Computed values

Crystal & Symmetry & System & Method & Result \\
\hline
Bi$_2$TlCl$_7$ & P$\bar{1}$ & - & r2SCAN+rVV10 & specific isochoric heat capacity c$_v$ at T = 298 K 0.275 J/g·K \\
GaAl2N3 & Cm & at 300 K & r²SCAN & phonon frequency below which 50% of the heat is carried 99 cm^-1; phonon frequency below which 90% of the heat is carried 278 cm^-1 \\
MnK$_2$Se$_2$ & Ibam & - & r2SCAN+rVV10 & first-neighbor distance r(Mn–Se) 2.53 Å; first-neighbor distance r(K–Se) 3.27 Å \\
MgAgF$_3$ & R$\bar{3}$c & electrons in the conduction band & r2SCAN+SOC & Seebeck coefficient at 600 K and a carrier concentration of 1e+18 cm⁻³ -491 uV/K; Seebeck coefficient at 600 K and a carrier concentration of 1e+19 cm⁻³ -296 uV/K; Seebeck coefficient at 600 K and a carrier concentration of 1e+20 cm⁻³ -122 uV/K \\